A neutral Cu-on-Nb antisite in NbCu2 in P63/mmc (36-atom cell) was studied in DFT (PBEsol), where its density of states within about 0.4 eV of the Fermi energy equals 1.005 states/eV per atom. A neutral Ag monovacancy in RhAg₂SrF₈ in #10 (simulation box of 36 atoms) was studied in N12, where its density of states within about 0.4 eV of the Fermi energy equals 0.585 states/eV per atom, its spin polarization P close to the Fermi level equals -23.53 %, its total magnetization of the cell equals 2.565 μ_B and its largest atomic spin magnetic moment equals 0.468 μ_B. YRhPt2 in P4/mmm was studied in DFT (PBEsol), where its density of states within about 0.4 eV of the Fermi energy equals 0.836 states/eV per atom. Ge₃Si₈C in #8 was studied in DFT (PBEsol), where its density of states within about 0.4 eV of the Fermi energy equals 0.089 states/eV per atom.